Calculated properties

crystal	case	method	remark	ICOHP_avg,before of retained Ge–Ge back bonds for surface Ge that ends up bonded to 1 added I [eV]	mean ICOHP per intact Ge–Ge back bond in the modified surface, surface Ge carrying 1 added I [eV]
I-covered Ge(100) at 6.3 I atoms/nm², starting from the clean p(2×2) buckled-dimer surface	1.28 nm² surface cell	r2SCAN+rVV10	from a provisional projection	-4.86	-4.93